Simulation summary

TASK run on KWSbO6 [Ima2] finished: theoretical TASK band gap indirectness (E_dir − Eg) = 0.18 eV
phonons alone in r²SCAN, at 300 K run on Cu4Zn3Ga2 [R-3m] finished: electron λ_mfp (300 K, r2SCAN) = 13.8 nm
r²SCAN run on SrSeO4 [No. 88] finished: B0 = 77 GPa
r²SCAN run on GdPd [No. 63] finished: ρ = 9.58 g/cm3, decomposition energy (negative if stable) = -62 meV/atom, crystal binding energy relative to isolated atoms = 4.91 eV per atom, electronic DOS g(EF) = 0.66 per eV per atom
r²SCAN run on mazorite (Ba3(PO4)2) finished: magnetic moment = 0.0 μ_B/atom
r²SCAN run on CuCd2GaS4 [No. 8] finished: ΔEf = -0.7 eV per atom
r²SCAN run on Rh4SnSb [Pmn21] finished: r.m.s. velocity on the Fermi surface = 2.32 10⁵ m/s, plasma frequency ωp along a = 2.49 eV, ωp,b = 2.42 eV, ωp (E ∥ c) = 2.95 eV
AMSET without the carriers' screening of phonons (r²SCAN's bands fitted to HSE06's, with spin-orbit coupling) run on BeCdGe2P4 [No. 82] finished: POP share of the total hole scattering rate at 300 K (pure crystal) = 87 %, ratio of the maximum p-type power factor along the best axis to the worst-axis power factor at the same carrier concentration (AMSET, 300 K) = 1.2, (S²σ)_max for hole doping along the highest-PF axis (AMSET, T = 300 K) = 23.3 μW/(cm K²), σ (p = 10¹⁹ cm⁻³, 300 K, AMSET) = 227 S/cm, hole drift mobility μ computed using AMSET at a carrier density of 10¹⁹ cm⁻³ and 300 K = 142 cm²/(V s)
Boltzmann equation in PET-MAD, on a structure that the potential relaxed and DFT didn't run on MgGa2Se4 [No. 82], temperature: 300 finished: ratio of coherences' conductivity κC to total lattice thermal conductivity at 300 K (Boltzmann equation, machine-learned force field) = 1.00 %, τ_4ph⁻¹/τ_tot⁻¹ for heat-carrying phonons at T = 300 K (machine-learned potential, Boltzmann equation) = 7.0 %, Λ50 at 300 K (phonon BTE, MLIP) = 87.7 nm, lattice thermal conductivity κa at 300 K (Boltzmann transport, ML potential) = 6.39 W/m-K, bb component of the lattice thermal conductivity tensor at 300 K (BTE with MLIP force constants) = 6.39 W/m-K, κph ∥ c (300 K, BTE, ML potential) = 9.28 W/m-K
r²SCAN+rVV10 run on Pd7Se4 [P21212] finished: ΔEf = -0.3 eV per atom
r²SCAN+rVV10 run on Cu2ZnGeTe2Se2 [C2] finished: magnetic moment = 0.0 μ_B/atom
r²SCAN+rVV10 run on In4Bi3As [Pm-3m] finished: shear modulus of elasticity = 16 GPa, Young's modulus = 43 GPa